Calculated properties

The reaction Sb(CH3)3(g) → Sb(CH3)2* + CH3* (dissociative adsorption) at neighbouring atoms of two dimers in one row (bare Si and bare Si) on H/Si(001)-(2×1), H-covered everywhere but the reaction site (in-plane supercell area 2.36 nm²) was studied in transition-state theory on HSE06-D3(BJ)//r2SCAN+rVV10 (remark: r2SCAN+rVV10 missed its lab check on barriers), where its log10 of the rate constant of crossing the barrier in s⁻¹ (from the adsorbed state, 400 °C) equals 1.7, its log10 of the rate constant of crossing the barrier in s⁻¹ (from the adsorbed state, 600 °C) equals 4.2, its log10 of the rate constant of crossing the barrier in s⁻¹ (from the adsorbed state, 800 °C) equals 5.8 and its log10 of the rate constant of crossing the barrier in s⁻¹ (from the adsorbed state, 1000 °C) equals 6.9.
Within transition-state theory on RPBE//r2SCAN+rVV10, the etch step (*O)3Si(OH) + HF(g) + HF(g) → (*O)3SiF + HF(g) + H2O(g) (HF replacing OH, with a second HF as the proton's relay) on amorphous SiO2 with 2.1 OSiMe3 and 2.1 OH per nm² (at the Si that starts bonded to O at 1.60, O at 1.61, O at 1.62 and O at 1.65 Å, whose 1.62 Å bond breaks, 1.45 nm² cell) (remark: r2SCAN+rVV10 missed its lab check on barriers; one patch of a glass that a learned potential made; one site of one small amorphous model) is found to have a log10 of the rate constant of crossing the barrier in s⁻¹ (from the adsorbed state, 25 °C) of -4.6 and a log10 of the rate constant of crossing the barrier in s⁻¹ (from the adsorbed state, 250 °C) of 2.7.
The reaction N-H* + YCp3 → N-Y(C5H5)2* + CpH (first ligand exchange) on (0001) surface of β-Si$_3$N$_4$ covered with NH$_2$ (6.0 nm⁻²) and NH (6.0 nm⁻²) (A$_{cell}$ = 1.50 nm²) was studied in transition-state theory on HSE06-D3(BJ)//r2SCAN+rVV10 with a ωB97M-V cluster correction (remark: r2SCAN+rVV10 missed its lab check on barriers), where its log10 of the rate constant of crossing the barrier in s⁻¹ (from the adsorbed state, 100 °C) equals -12.2, its log10 of the rate constant of crossing the barrier in s⁻¹ (from the adsorbed state, 200 °C) equals -7.0, its log10 of the rate constant of crossing the barrier in s⁻¹ (from the adsorbed state, 300 °C) equals -3.6 and its log10 of the rate constant of crossing the barrier in s⁻¹ (from the adsorbed state, 400 °C) equals -1.2.
The reaction F* + H* → HF(g) (recombinative desorption) at two neighbouring top atoms (C-F and C-H) on otherwise H-covered 4H-SiC(000-1) (0.98 nm² cell) was studied in transition-state theory on r2SCAN+rVV10 (remark: this method missed its lab check on barriers; a spin crossing wasn't calculated), where its log10 of the rate constant of crossing the barrier in s⁻¹ (1100 °C) equals 4.3, its log10 of the rate constant of crossing the barrier in s⁻¹ (1350 °C) equals 6.0 and its log10 of the rate constant of crossing the barrier in s⁻¹ (1600 °C) equals 7.2.
The etch step (*Ge)2(*GeH)Ge(OH) + HF(g) + H2O(g) → (*Ge)2GeF(OH) + *GeH2 + H2O(g) (HF breaking the Ge-Ge dimer bond, with H2O as the proton's relay) on slab of Ge(100)-(2×1) with one OH and one H bonded to every dimer, OH lining one side of the row and H the other (Ge with initial-state bonds to O at 1.80 Å and to Ge at 2.44, 2.45 and 2.51 Å, 2.51 Å bond cleaving, in a 1.28 nm² cell) was studied in transition-state theory on RPBE//r2SCAN+rVV10 (remark: r2SCAN+rVV10 missed its lab check on barriers; a higher saddle may lie on the way), where its log10 of the rate constant of crossing the barrier in s⁻¹ (from the adsorbed state, 25 °C) equals -18.9, its log10 of the rate constant of crossing the barrier in s⁻¹ (from the adsorbed state, 250 °C) equals -4.8 and its log10 of the rate constant of crossing the barrier in s⁻¹ (from the adsorbed state, 600 °C) equals 2.6.